beta-Sn3N4 in P63/m, neutral Sn vacancy, 28-atom cell / DFT (PBE) / average outward relaxation of the first-neighbor shell around the defect: 0.111 Å / largest host-atom relaxation distance: 0.643 Å
ordered GaSb₀.₇₅P₀.₂₅ in No. 215, neutral vacancy on the Ga sublattice, 32-atom cell / DFT (PBE) / average outward relaxation of the first-neighbor shell around the defect: -0.261 Å / largest host-atom relaxation distance: 0.352 Å
Si₃C in No. 166, neutral vacancy on the Si sublattice (next to 3 C), 32-atom cell / DFT (r2SCAN) (remark: doubtful: a label or description may not fit the structure that was computed) / average outward relaxation of the first-neighbor shell around the defect: 0.261 Å
In₂GaP₃ in No. 156, neutral vacancy on the Ga sublattice, 24-atom cell / DFT (PBEsol) / average outward relaxation of the first-neighbor shell around the defect: -0.164 Å / largest host-atom relaxation distance: 0.497 Å